antimony-doped 2H-WSe2 (P63/mmc) at a doping level of 3.2×10²⁰ atoms/cm³ (1% Se-site substitution), bulk layered material, dopants in the neutral charge state, periodically repeated, pristine-host r2SCAN+rVV10 cell parameters, 3m point symmetry at the dopant site
functional: r²SCAN+rVV10
remark: not checked against measurements
average first-shell distance around antimony: 2.735 angstrom
displacement of the Sb atom from its ideal lattice site: 0.27 angstrom
average nearest-neighbor distance of the replaced atom in the undoped crystal: 2.533 angstrom